{"compound": "10^17.5 cm⁻³ Nb-doped WSe2 from growth at 1025 °C and anion share 0.7", "method": "VASP (PBEsol with hybrid band edges)", "log10 p (cm^-3)": 17.05, "log₁₀(solubility/cm⁻³)": 20.80, "solute supersaturation Δμ [eV]": -1.48}